Simulation summary

Formula; Symmetry; Theory; Remark; Bulk-to-shear modulus ratio; Longitudinal sound velocity [km/s]; Transverse acoustic velocity [km/s]; Debye sound velocity vD [km/s]; θD [K]; Amorphous limit of the lattice thermal conductivity [W m-1 K-1]
Ba5In6; P-6m2; r2SCAN; metallic, and in good metals electrons carry most of the heat; 1.93; 2.85; 1.58; 1.76; 157; 0.30
LaRhTe; F-43m; r2SCAN+rVV10; -; 2.76; 4.20; 2.08; 2.33; 237; 0.54
FeMoO4F; C2/c; r2SCAN+U; -; 1.24; 4.61; 2.87; 3.16; 387; 0.97
La4AgGa3; P4/mmm; r2SCAN; metallic, and in good metals electrons carry most of the heat; 2.41; 3.57; 1.85; 2.07; 205; 0.45
Ba5MgAg4; P4/mmm; r2SCAN; metallic, and in good metals electrons carry most of the heat; 1.98; 2.70; 1.48; 1.65; 150; 0.29
Ni3RhAs8; P2/m; r2SCAN; metallic, and in good metals electrons carry most of the heat; 1.83; 5.53; 3.11; 3.46; 404; 1.0
NaMg2(SeO3)2(OH); Pnma; r2SCAN; -; 2.32; 5.08; 2.66; 2.97; 379; 1.1
Li3AlAs2; Ibam; r2SCAN; -; 1.95; 4.43; 2.44; 2.72; 310; 0.76